At the transition-state theory on RPBE//r²SCAN+rVV10 level, the reaction CH3(g) + H* → CH4(g) (abstraction by a radical) at a surface C atom on H-terminated diamond(110) (slab model with a 1.07 nm² lateral cell) (remark: r2SCAN+rVV10 missed its lab check on barriers) shows a log10(rate/s⁻¹) per free site from the gas at 1 Torr, 700 °C of 1.2, a log10(rate/s⁻¹) per free site from the gas at 1 Torr, 900 °C of 1.8 and a log10(rate/s⁻¹) per free site from the gas at 1 Torr, 1100 °C of 2.2. At the B2GP-PLYP-D3(BJ)//ωB97X-D3(BJ) level, the gas-phase dissociative ionization e⁻ + Hf(NMe2)2(NEtMe) → Hf(NMe2)(NEtMe) + NMe2⁺ (rearranged) + 2 e⁻ (remark: not checked against measurements) shows a thermochemical reaction threshold ΔE(0 K) of 9.59 eV. At the DFT (PBEsol) level, the band of the O-H stretch of OH bonded to Si (2 modes per cell) at the reacting site before the step O-SiMe3* + AlCl3 → O-AlCl2* + SiMe3Cl (earlier: SiMe3(NMe2) binds at O-H and loses NMe2 as HNMe2) on hydroxylated (101) face of α-cristobalite SiO2 with 4.9 OH nm⁻² present as single silanols (computational cell 1.6 nm² in area) shows an average length of the stretching bonds of 0.977 Å. At the HISS level, the V_O+H complex in a-InMgO with In:Mg = 5:1 (site-averaged) (remark: a learned potential made the glass; not checked against measurements) shows a minimum barrier for a single hop converting M–H to hydroxyl, q = +1 of 1.34 eV. At the r2SCAN meta-GGA level, a tellurium-vacancy complex (Te_Si–V_Si) in Si (lowest-energy configuration for each charge state) (remark: the spin is unsure) shows a V_rel (q = 0) of -2.9 Å3, a strain derivative of the formation energy in charge state 0 under tensile biaxial strain in the (001) plane of 22 meV/%, a rate of change of the formation energy with uniaxial-stress tensile strain along [110], q = 0, lowest value over orientations of -9 meV/% and a rate of change of the formation energy with uniaxial-stress tensile strain along [110], q = 0, highest value over orientations of 30 meV/%. At the RPBE//rev-vdW-DF2 level, BH2 adsorbed on Ir(111) precovered with 1.9 acac per nm² (1.61 nm² cell, acac: acetylacetonate) (remark: the same calculation in rev-vdW-DF2 missed its lab check on clean surfaces) shows a ΔEf [BH3(g)/H2(g) reference] of -1.58 eV. At the RPBE level, in-plane Pt diffusion at the Rh(111)/TiN(111) coincidence interface (Ti-terminated TiN) (16:13 coincidence cell, rotation angle 13.9°, TiN strained by -0.4% and -0.4%) (remark: the same calculation in r2SCAN missed its lab check; an idealized interface) shows an energy penalty for substitutional occupancy by Pt relative to its most stable state there of 0.00 eV. At the rev-vdW-DF2 level, an ordered monolayer of the amine C8H19N (R-NH2 → RNH2*, R = octyl) on bare CoSi2(111), ending in a Si-Co-Si trilayer (packing density 3.28 molecules/nm², 2 per supercell) shows a number of gauche defects in the tails of 0 per cell, an average number of bonds to the surface of 1 per molecule and an average distance from the adsorbate's N to the surface Si atoms it is bonded to of 2.02 Å.